Computed values

Within r²SCAN, N on O's site next to Si on Al's site in rhombohedral LaAlO3 [R-3c] (charge 0, C1 symmetry) is found to have a N–Si bond length at the defect of 1.786 angstrom and a total spin magnetic moment of 0 Bohr magnetons.
An N atom (in H6NSi2; bonded to 2 Si, and to Si of the surface) of reacted trisilylamine (split into SiH3 (on Ge) and H6NSi2 (on Si)) on bare Si0.5Ge0.5(100), with buckled dimers (p(2×2)) (coverage 0.82 per nm²) was studied in r2SCAN+rVV10 (remark: one random arrangement of the alloy; other products may be lower), where its N–Si bond length equals 1.74 angstrom, its d(N–Si_surf) equals 1.75 angstrom and its Δz above the uppermost heavy atom of the adsorbate-free surface equals 1.2 angstrom.